RbBaTa2Nb3O9 in P4mm, #99 was studied in r²SCAN, where its K_0 equals 191 GPa.